First-principles data

dried a-SiO2 slab with a free OH coverage of 1.4 nm⁻² and strained Si exposed at the surface, C atom (in C4F6; bonded to 2 F and C, and to O of the surface) of reacted hexafluorobutadiene (inserted into a surface Si-O bond), coverage = 0.69/nm2 / PBEsol ΔSCF on r2SCAN+rVV10 geometries (remark: not checked against measurements; one small patch, and a learned potential made the glass; the surface is metastable, as it has a lower form; other products may be lower) / C 1s CLS vs. the C site with 2 F and one C as bonded neighbors in gas-phase C4F6 1.12 eV